Simulation summary

| compound | case | method | remark | BDE(0 K) [eV] |
|---|---|---|---|---|
| gas-phase dissociation RhCp(CNMe) → RhCp + CNMe | CNMe: methyl isocyanide | B2GP-PLYP-D3(BJ)//ωB97X-D3(BJ) | not checked against measurements; a ground state's spin is unsure | 2.03 |